1. ordered In$_{0.25}$Ga$_{0.25}$Al$_{0.5}$N [P$\bar{4}$2m, No. 111], +1.5% biaxial strain in the (100) plane: PBE+D3(BJ) calculated bandgap energy 1.92 eV
2. Ga$_{3}$AlIn$_{2}$N$_{6}$ [P31m, No. 157], -3% uniaxial strain along [1-100]: HSE06@PBE calculated bandgap energy 2.32 eV
3. Cd4Te3Se [P-43m]: r²SCAN+D3(BJ) calculated bandgap energy 1.17 eV
4. ordered Ga$_{0.75}$Al$_{0.25}$As [P3m1, No. 156]: r²SCAN+D4 calculated bandgap energy 0.79 eV; vs observed: Ga0.75Al0.25As (alloy, F-43m): band gap 1.81 eV (film, 300 K, direct, reflectivity)
5. Pb$_{2}$SnS$_{2}$Te [Immm, No. 71]: DFT (PBE) calculated bandgap energy 0.00 eV
6. ordered LuTa$_{0.5}$Nb$_{0.5}$O$_{4}$ [Immm, No. 71], +2.4% uniaxial strain along [001]: DFT (PBEsol) calculated bandgap energy 2.38 eV
7. Tl$_{2}$Te$_{5}$ [I4/m, No. 87]: r²SCAN+D3(BJ) (remark: doubtful: so small a gap may close between the k-points) calculated bandgap energy 0.10 eV
8. ordered W$_{0.5}$Mo$_{0.5}$Se$_{0.5}$S$_{0.5}$Te [P3m1, No. 156], +3% biaxial strain in the (0001) plane: rev-vdW-DF2 calculated bandgap energy 0.00 eV
9. zinc-blende CdSe [F$\bar{4}$3m, No. 216]: revPBE calculated bandgap energy 0.62 eV; vs observed: band gap 1.7 eV (sphalerite, 300 K, direct)
10. Ga$_{5}$AlAs$_{6}$ [P3m1, No. 156]: PW91 calculated bandgap energy 0.48 eV
11. MnB$_{2}$ [P6/mmm, No. 191], +2.25% biaxial strain in the (0001) plane: r2SCAN meta-GGA calculated bandgap energy 0.00 eV; vs observed: unstrained MnB2 (P6/mmm): band gap 0 eV (a metal, no gap)
12. MgCdZnO$_{3}$ [P$\bar{3}$m1, No. 164], -2% biaxial strain in the (11-20) plane: HSE06 hybrid DFT calculated bandgap energy 2.67 eV
13. tetragonal Mn$_{2}$Sb, +3% uniaxial strain along [001], other dimensions held: r2SCAN meta-GGA calculated bandgap energy 0.00 eV
14. ordered Hf$_{0.5}$Zr$_{0.5}$NF [P$\bar{4}$m2, No. 115]: HSE06@PBE calculated bandgap energy 5.10 eV
15. MgAg5Cd4 [P4/mmm], -2% biaxial strain in the (110) plane: DFT (PBE) calculated bandgap energy 0.00 eV
16. ordered InP$_{0.25}$As$_{0.75}$ [Amm2, No. 38]: HSE06 hybrid DFT calculated bandgap energy 0.43 eV
17. W$_{3}$Ta$_{2}$ [Fmmm, No. 69]: r2SCAN meta-GGA calculated bandgap energy 0.00 eV
18. Li$_{3}$PS$_{4}$ [I$\bar{4}$2m, No. 121], +2% uniaxial strain along [110]: optB88-vdW calculated bandgap energy 2.62 eV
19. BaSrPdO$_{3}$ [Imm2, No. 44], at 3 GPa: DFT (PBE) calculated bandgap energy 0.41 eV
20. B2NAs [Imm2]: HSE06 hybrid DFT calculated bandgap energy 0.00 eV
21. Sn2GeSi3N8 [C2], +1.6% biaxial strain in the (001) plane: DFT (PBE) calculated bandgap energy 1.55 eV
22. SrCaPbFeO$_{6}$ [F$\bar{4}$3m, No. 216]: DFT (PBEsol) calculated bandgap energy 0.00 eV
23. CdZnTe2 [R3m], -4.5% biaxial strain in the (0001) plane: rVV10 calculated bandgap energy 0.50 eV
24. β-Si$_{3}$N$_{4}$: HSE03 calculated bandgap energy 5.47 eV; vs observed: Si3N4 (amorphous): band gap 5.0 eV (approximate value)